Calculated properties

rev-vdW-DF2 gives a parallel bilayer of MoSi2N4 in AbBcBbA AbBcBbA stacking (under a vertical pressure of 1 GPa, sites lettered from the bottom, anions in capitals) (remark: not checked against measurements) an energy (enthalpy) relative to AbBcBbA BcCaCcB stacking of 77.66 meV per unit cell and a distance from the top atomic plane of the lower layer to the bottom atomic plane of the upper layer of 3.347 angstrom. LDA predicts that the midway stacking between AbBcBbA BcCaCcB and AbBcBbA CaAbAaC of a parallel WSi₂N₄ bilayer (under a vertical pressure of 1 GPa, sites lettered from the bottom, anions in capitals) (remark: not checked against measurements) has an energy (enthalpy) relative to AbBcBbA BcCaCcB stacking of 14.39 meV per unit cell and a distance from the top atomic plane of the lower layer to the bottom atomic plane of the upper layer of 2.972 angstrom.